{"formula": "Cu(111) slab, initially bare, with Cl surface coverage of 9.1 atoms per square nanometre", "case": "0.66 nm² cell", "xc": "r2SCAN+rVV10", "remark": "from a provisional projection", "mean ICOHP of the intact Cu–Cu back bonds before modification, for surface Cu bonded to 1 Cl of the added atoms [eV]": -0.86, "final-state average ICOHP of the unbroken back bonds to Cu of surface Cu atoms having 1 added Cl neighbors [eV]": -0.83}